Simulation summary

With PET-MAD, we obtain for rhombohedral C2TiV [#166] (temperature: 3200) a difference between the highest and lowest coefficients of linear thermal expansion along the lattice axes over 300–3200 K, from molecular dynamics with a universal machine-learning interatomic potential of 0.7 ppm/°C.